At the rev-vdW-DF2 level, NiCp2 adsorbed on bare Mo(110) (adsorbed as the whole molecule, 0.89 per square nanometre) (remark: partly dissociated, with a bond stretched by over 18%; at best metastable, as a reacted form is lower in r2SCAN+rVV10) shows a shortest Ni-Mo bond length between adsorbate and surface of 2.45 angstrom.